Compound & Symmetry & System & Theory & Remark & Surface energy per unit area [J/m²] \\
\hline
CaCu2SnSe4(100) surface & I-4 & - & r2SCAN & - & 0.50 \\
ScPdAg2(001) surface & I4/mmm & - & r2SCAN & - & 1.44 \\
SmBi3O4Cl4(010) surface & Pmm2 & - & r2SCAN & - & 0.68 \\
Sc3GeSe2(010) surface & Immm & - & r2SCAN & - & 0.67 \\
1T-RhTe2(0001) surface & - & - & r2SCAN+rVV10 & - & 0.41 \\
Zr4Zn2O & Fd-3m & (211) surface & r2SCAN & - & 1.85 \\
DyHg3(11-20) surface & P6_3/mmc & - & r2SCAN & perhaps lowered by a distortion & 0.74 \\
Li4MgHg & P-3m1 & (11-20) surface & r2SCAN & - & 0.67 \\
α-Pt2Si(112) surface & - & - & r2SCAN+rVV10 & - & 1.84 \\
Mg2Rh5SiB2(100) surface & P4/mbm & - & r2SCAN & - & 2.15 \\
YAG (Y3Al5O12) & Ia-3d & (100) surface & r2SCAN & - & 1.78 \\
CaRh2Si2(001) surface & I4/mmm & - & r2SCAN & - & 1.30 \\